DFT results

[r2SCAN meta-GGA] Ta3NbW8 in P3m1, Zr substituting for Ta (next to 3 Nb and 5 W), 1 in 12: average DOS within approximately ±0.4 eV of the Fermi level = 0.511 states/eV per atom
[HISS] Ti2VMoC4 in R3m, #160, tungsten substituting for vanadium, 1 of 4 replaced: average DOS within approximately ±0.4 eV of the Fermi level = 0.244 states/eV per atom
[N12] Sc2RuNi in P4/mmm, #123, copper substituting for nickel, 1 of 8 replaced: average DOS within approximately ±0.4 eV of the Fermi level = 0.482 states/eV per atom
[HISS] Y2Au3Zn4Al in C222, #21, cadmium substituting for gold (8-fold site), 1 of 9 replaced: average DOS within approximately ±0.4 eV of the Fermi level = 0.372 states/eV per atom
[DFT-LDA] Co2AlSiGe2 in P-4m2, #115: average DOS within approximately ±0.4 eV of the Fermi level = 0.594 states/eV per atom
[r2SCAN meta-GGA] Co4Pt4Ni in I4/mmm, #139: average DOS within approximately ±0.4 eV of the Fermi level = 0.880 states/eV per atom, spin polarisation in the vicinity of the Fermi level = -53.65 %, highest spin moment of any atom = 2.026 Bohr magnetons
[TASK] BaCa2Mg9 in R-3m, Ti substituting for Ca, 25% Ti: average DOS within approximately ±0.4 eV of the Fermi level = 0.521 states/eV per atom, spin polarisation in the vicinity of the Fermi level = 6.03 %, net spin magnetic moment per cell = 3.742 Bohr magnetons, highest spin moment of any atom = 1.892 Bohr magnetons
[HSE06 hybrid DFT] A-site-ordered perovskite CaPd3V4O12, tantalum substituting for vanadium, 1 of 8 replaced: average DOS within approximately ±0.4 eV of the Fermi level = 0.026 states/eV per atom, spin polarisation in the vicinity of the Fermi level = 99.31 %, net spin magnetic moment per cell = 8 Bohr magnetons, highest spin moment of any atom = 1.484 Bohr magnetons
[r2SCAN meta-GGA] SnGe2Si2C in Cm, #8: average DOS within approximately ±0.4 eV of the Fermi level = 0.147 states/eV per atom
[r2SCAN-L] Lu4B3C4 in P2/m, #10: average DOS within approximately ±0.4 eV of the Fermi level = 0.209 states/eV per atom
[HSE12s] CeMnSi in P4/nmm, #129, neutral manganese-on-silicon antisite defect, supercell of 24 atoms: average DOS within approximately ±0.4 eV of the Fermi level = 0.655 states/eV per atom
[HSE12s] TiCoSi in P-62m, #189: average DOS within approximately ±0.4 eV of the Fermi level = 0.317 states/eV per atom
[vdW-DF2] MnIn2S2Se2 in Cm, #8, copper substituting for manganese, 1 of 4 replaced: average DOS within approximately ±0.4 eV of the Fermi level = 0.226 states/eV per atom, spin polarisation in the vicinity of the Fermi level = 33.40 %, net spin magnetic moment per cell = 4.124 Bohr magnetons, highest spin moment of any atom = 3.770 Bohr magnetons
[HISS] Hf6PtIn2 in P-62m, #189, neutral indium self-interstitial, supercell of 27 atoms: average DOS within approximately ±0.4 eV of the Fermi level = 0.551 states/eV per atom
[HSE06 hybrid DFT] Ni2Cu4Al9 in P-3m1, #164, cobalt substituting for copper (next to 8 Al and 3 Ni), 1 of 12 replaced: average DOS within approximately ±0.4 eV of the Fermi level = 0.161 states/eV per atom
[optB88-vdW] L12 TiRh3, rhenium substituting for titanium, 1 of 8 replaced: average DOS within approximately ±0.4 eV of the Fermi level = 0.782 states/eV per atom
[r2SCAN meta-GGA] YScHf2P4 in P2/m, #10, neutral scandium-site vacancy, supercell of 32 atoms: average DOS within approximately ±0.4 eV of the Fermi level = 0.259 states/eV per atom
[MVS] Y2IrNi3Ga4 in P-4m2, neutral Ga-on-Y antisite, 30-atom cell: average DOS within approximately ±0.4 eV of the Fermi level = 0.482 states/eV per atom
[r2SCAN meta-GGA] Hf3Ge2 in P4/mbm, #127, gold substituting for germanium, 1 of 12 replaced: average DOS within approximately ±0.4 eV of the Fermi level = 0.637 states/eV per atom
[DFT (PBEsol)] dicalcium cuprate in Immm, #71, arsenic substituting for oxygen (next to 1 Cu), 1 of 15 replaced: average DOS within approximately ±0.4 eV of the Fermi level = 0.249 states/eV per atom
[SCAN+rVV10] Y2CrAgC in P4/mmm, #123: average DOS within approximately ±0.4 eV of the Fermi level = 0.466 states/eV per atom, spin polarisation in the vicinity of the Fermi level = -14.56 %, highest spin moment of any atom = 2.975 Bohr magnetons
[r2SCAN meta-GGA] Zr2Ni3 in Cmce: average DOS within approximately ±0.4 eV of the Fermi level = 0.950 states/eV per atom
[r2SCAN meta-GGA] Hf6NbC4N3 in Cm, #8, neutral hafnium-site vacancy (site 4 of 6), supercell of 42 atoms: average DOS within approximately ±0.4 eV of the Fermi level = 0.242 states/eV per atom
[DFT (PBEsol)] Au8Sn in I4/mmm, #139: average DOS within approximately ±0.4 eV of the Fermi level = 0.332 states/eV per atom
[optB88-vdW] Pd5HgAs in P4/mmm, neutral Hg interstitial, 28-atom cell: average DOS within approximately ±0.4 eV of the Fermi level = 0.320 states/eV per atom
[DFT (PBEsol)] SrMgRh4 in F-43m, #216, neutral strontium-site vacancy, supercell of 24 atoms: average DOS within approximately ±0.4 eV of the Fermi level = 1.188 states/eV per atom
[HISS] Ba3SrMg8 in P3m1, #156, neutral strontium-on-barium antisite defect (next to 3 Ba, 12 Mg and 1 Sr), supercell of 36 atoms: average DOS within approximately ±0.4 eV of the Fermi level = 0.650 states/eV per atom
[r2SCAN meta-GGA] TiCu2Ag2Al in Amm2, #38: average DOS within approximately ±0.4 eV of the Fermi level = 0.363 states/eV per atom, energy of mixing ΔE_mix (reference states: TiCu4Al and TiAg4Al, both in space group Cmmm) = 38.17 meV per atom
[r2SCAN+D3(BJ)] Sr3CaPd4Cu2Ge6 in Cm, #8: average DOS within approximately ±0.4 eV of the Fermi level = 0.494 states/eV per atom
[OFR2] AlTaC2 in P3m1, Ge substituting for Al, 1 in 9: average DOS within approximately ±0.4 eV of the Fermi level = 0.203 states/eV per atom
[HSE06 hybrid DFT] ScFe4Si2 in P42/mnm, #136: average DOS within approximately ±0.4 eV of the Fermi level = 0.398 states/eV per atom, spin polarisation in the vicinity of the Fermi level = -17.38 %, highest spin moment of any atom = 2.736 Bohr magnetons
[HISS] Mg4Pd5Au4 in P-1, #2, zinc substituting for palladium (next to 3 Au, 5 Mg and 4 Pd), 1 of 10 replaced: average DOS within approximately ±0.4 eV of the Fermi level = 0.254 states/eV per atom